First-principles data

At the RPBE//r²SCAN+rVV10 level, a neutral Bi atom on Si's site in clean Si(111)-(2×2) adatom reconstruction (1.54 nm² cell) (remark: r2SCAN+rVV10 missed its lab check; the reference's carrier lies at the surface, so it depends on that one's depth) shows a segregation energy from the sixth atomic layer to an adatom's place (negative if favourable) of -2.32 eV, a segregation energy from the sixth atomic layer to the top atomic layer (a site that bears an adatom) (negative if favourable) of -1.46 eV, a segregation energy from the sixth atomic layer to the top atomic layer (a threefold site) (negative if favourable) of -1.98 eV, a segregation energy from the sixth atomic layer to the second atomic layer (negative if favourable) of -0.83 eV and a segregation energy from the sixth atomic layer to the third atomic layer (negative if favourable) of -0.50 eV.